DFT results

Crystal & Space group & Case & Functional & Result \\
\hline
theta-alumina & C2/m & [100] axis strained uniaxially by +0.8% & r2SCAN & d$_{max}$ from Al to its first coordination shell 1.996 angstrom; mean lateral strain ε$_{lat}$ -0.221 % \\
Al$_4$NP$_3$ & Amm2 & P = 4 GPa & r2SCAN & d$_{max}$ from Al to its first coordination shell 2.257 angstrom; relative change in volume ΔV/V$_0$ -3.563 % \\
ordered Sc$_3$Al$_{0.5}$Ga$_{0.5}$Si$_2$ & C2/m & (001) plane strained biaxially by -1.6% & r2SCAN & d$_{max}$ from Al to its first coordination shell 2.811 angstrom; out-of-plane strain normal to (001) 0.413 % \\
Al$_3$PAs$_2$ & Imm2 & P = 2 GPa & r2SCAN & d$_{max}$ from Al to its first coordination shell 2.437 angstrom; relative change in volume ΔV/V$_0$ -2.319 % \\
Ga2AlTe3 & C2/m & -1.2% uniaxial strain along [010] & r²SCAN+D3(BJ) & d$_{max}$ from Al to its first coordination shell 2.644 angstrom; mean lateral strain ε$_{lat}$ 0.324 % \\
ordered AlAs$_{0.25}$Sb$_{0.75}$ & Amm2 & P = 1 GPa & r2SCAN & d$_{max}$ from Al to its first coordination shell 2.673 angstrom; relative change in volume ΔV/V$_0$ -1.611 % \\
Al2BAs3 & Imm2 & +0.5% biaxial strain in the (100) plane & PBEsol & d$_{max}$ from Al to its first coordination shell 2.471 angstrom; out-of-plane strain normal to (100) -0.256 % \\
GaAl$_2$NP$_2$ & Imm2 & - & r2SCAN & d$_{max}$ from Al to its first coordination shell 1.883 angstrom \\
Ga3AlAs2Sb2 & Pmm2 & -0.8% biaxial strain in the (100) plane & HSE06 & d$_{max}$ from Al to its first coordination shell 2.617 angstrom; out-of-plane strain normal to (100) 0.440 % \\
aluminum niobate & Pnc2 & [100] axis strained uniaxially by +1.6% & HSE06 & d$_{max}$ from Al to its first coordination shell 1.991 angstrom; mean lateral strain ε$_{lat}$ -0.391 % \\
CuAl$_2$Se$_3$I & Cm & P = 8 GPa & r2SCAN & d$_{max}$ from Al to its first coordination shell 2.482 angstrom; relative change in volume ΔV/V$_0$ -12.67 % \\
Ru$_2$PtAl$_3$ & Cmmm & P = 1.5 GPa & r2SCAN & d$_{max}$ from Al to its first coordination shell 3.056 angstrom; relative change in volume ΔV/V$_0$ -0.670 % \\